{"formula": "tetragonal NbRh₂Pt", "sg": "P4/mmm", "xc": "PET-MAD-S 1.6 (machine-learned potential)", "shear modulus (Hill average) [GPa]": 129.7, "Young's modulus (Hill average) [GPa]": 330.6, "elastic constant C11 [GPa]": 367.0, "elastic constant C12 [GPa]": 184.6, "elastic constant C13 [GPa]": 175.8, "elastic constant C33 [GPa]": 388.7}
{"formula": "orthorhombic Ti₂N", "sg": "Pnnm", "case": "constrained to the Hf₂N lattice", "xc": "PBEsol", "remark": "without LO-TO splitting", "highest zone-center phonon [cm-1]": 439}